First-principles data

α-cristobalite SiO₂(101) with a single-silanol density of 4.9 nm⁻², band of the antisymmetric C-H stretch of CH3 bonded to N (the lower in wavenumber of 2 such; 7 modes per cell) at the reacting site before the step O-Mo(NMe2)3* → O-MoH(NMe2)2* + MeN=CH2 (earlier: Mo(NMe2)4 binds at O-H and loses NMe2 as HNMe2), 1.6 nm² cell by rev-vdW-DF2 (remark: not checked against measurements) => IR intensity per cell from the dynamic dipole normal to the surface 62 km/mol
β-Si₃N₄(0001) surface terminated with 6.0 OH and 6.0 NH per nm², band of the bend of NH bonded to two Si (mixed with the antisymmetric Si-N stretch of NH bonded to two Si; one mode per cell) at the reacting site after the step O-H* + Hf(NMe2)4 → O-Hf(NMe2)3* + HNMe2, 1.5 nm² cell by DFT-PBEsol (remark: not checked against measurements; the product may have lower forms; rough, from few k-points) => integrated IR absorption intensity per cell, summed over both in-plane polarisations 320 km/mol
amorphous InGaZnO₄ surface model (OH coverage = 6.9 nm⁻²), band of the Ga-O stretch of OH bonded to Ga (one mode per cell) at the reacting site after the step O-SiH3* + H2O → O-SiH2(OH)* + H2 (earlier: SiH3(NiPr2) binds at O-H and loses NiPr2 as HNiPr2), 1.2 nm² cell by DFT-PBEsol (remark: not checked against measurements; one small patch, and a learned potential made the glass; the product may have lower forms) => IR intensity per cell from the dynamic dipole normal to the surface 11 km/mol
O/Ru(0001) at θ = 1/4 ML, hcp hollow sites, (2×2), band of the antisymmetric Pt-C stretch of CH3 bonded to Pt (one mode per cell) at the reacting site after the step Pt(MeCp)Me3 → Pt(MeCp)Me2* + Me*, 1.0 nm² cell by r²SCAN+rVV10 (remark: not checked against measurements; the product may have lower forms) => IR intensity per cell from the dynamic dipole normal to the surface 0.2 km/mol
bare Ir(111), band of the umbrella of CH3 bonded to Si (3 modes per cell) at the reacting site before the step SiMe3* → SiMe2* + Me* (earlier: SiMe3(NMe2) dissociates at its bond to NMe2), 1.0 nm² cell by DFT-PBEsol (remark: not checked against measurements) => IR intensity per cell from the dynamic dipole normal to the surface 3.6 km/mol
clean Si(001)-2×1, band of the symmetric Si-Cl stretch of Cl bonded to Si (mixed with the Ge-Si stretch of Si bonded to three Cl and Ge; one mode per cell) at the reacting site after the step SiHCl3(g) → SiCl3* + H* (at the two atoms of one dimer (bare Ge and bare Ge)), 2.4 nm² cell by DFT-PBEsol (remark: not checked against measurements; the product may have lower forms) => IR intensity per cell from the dynamic dipole normal to the surface 33 km/mol
hydroxylated h-La₂O₃(0001) slab carrying 10.0 OH groups per nm², band of the Hf-O stretch of O bonded to Hf and three La (mixed with the La-O stretch of O bonded to Hf and three La; one mode per cell) at the reacting site before the step O-HfCl3* + H2O → O-HfCl2(OH)* + HCl (earlier: HfCl4 binds at O-H and loses Cl as HCl), 1.2 nm² cell by DFT-PBEsol (remark: not checked against measurements; one of several forms of this termination) => IR intensity per cell from the dynamic dipole normal to the surface 58 km/mol
hydroxyl-terminated bixbyite In₂O₃(111) with 3.4 bridging OH groups per square nanometer, band of the Hf-O stretch of OH bonded to Hf and In (mixed with the In-O stretch of OH bonded to Hf and In; one mode per cell) at the reacting site after the step O-H* + HfCl4 → O-HfCl3* + HCl, 1.8 nm² cell by r²SCAN+rVV10 (remark: not checked against measurements; the product may have lower forms) => IR intensity per cell from the dynamic dipole normal to the surface 6.8 km/mol
hydroxylated α-Al₂O₃(0001) (15.3 bridging OH/nm²), band of the symmetric Si-C stretch of CH3 bonded to Si (one mode per cell) at the reacting site before the step O-SiMe3* + AlMe3 → O-AlMe2* + SiMe4 (earlier: SiMe3(NMe2) binds at O-H and loses NMe2 as HNMe2), 1.4 nm² cell by rev-vdW-DF2 (remark: not checked against measurements) => IR intensity per cell from the dynamic dipole normal to the surface 15 km/mol
HfO₂(-111) (monoclinic, hydroxylated, terminal OH 2.3/nm², bridging OH 2.3/nm²), band of the bend of OH bonded to two Hf (the highest in wavenumber of 6 such; one mode per cell) at the reacting site after the step O-H* + TaCl5 → O-TaCl4* + HCl, 1.3 nm² cell by rev-vdW-DF2 (remark: not checked against measurements; the product may have lower forms) => IR intensity per cell from the dynamic dipole normal to the surface 0.9 km/mol
clean (100) face of germanium with p(2×2)-ordered buckled dimers, band of the antisymmetric N-C stretch of CH3 bonded to N (one mode per cell) at the reacting site after the step SiMe3(NMe2) → SiMe3* + NMe2*, 1.3 nm² cell by rev-vdW-DF2 (remark: not checked against measurements; the product may have lower forms) => IR intensity per cell from the dynamic dipole normal to the surface 2.1 km/mol
Si₀.₅Ge₀.₅(100) with every dimer's Si capped by OH and its Ge by H, the OH groups on alternate sides of the row, band of the rock of CH3 bonded to Si (the 3rd highest in wavenumber of 3 such; one mode per cell) at the reacting site after the step O-H* + SiMe3(NMe2) → O-SiMe3* + HNMe2, 1.2 nm² cell by DFT-PBEsol (remark: not checked against measurements; one random arrangement of the alloy; the product may have lower forms; rough, from few k-points) => integrated IR absorption intensity per cell, summed over both in-plane polarisations 4.2 km/mol